DFT results

Ga4NP2As in Cm by DFT-HSE06 → calculated minimum direct energy gap 0.422 eV
Al$_{3}$P$_{2}$Sb in Imm2 by DFT-HSE06 → calculated minimum direct energy gap 1.310 eV
lutetium tantalate (LuTaO$_{4}$) in C2/m by DFT-HSE06 → calculated minimum direct energy gap 5.957 eV
NaLa$_{2}$TlTe$_{4}$ in P2/m by DFT-HSE06 → calculated minimum direct energy gap 1.912 eV
Mg2PAt in I-42d by N12-SX → calculated minimum direct energy gap 2.602 eV
montroydite (mercuric oxide), (001)-plane biaxial strain: -2% by evGW0@r2SCAN → calculated minimum direct energy gap 3.239 eV
bismuth indate (BiInO$_{3}$) in R3c by GW (G₀W₀@r2SCAN) → calculated minimum direct energy gap 4.431 eV
Pb$_{2}$Sn$_{2}$HgS$_{5}$ in Cm by RS-DDH+SOC → calculated minimum direct energy gap 0.771 eV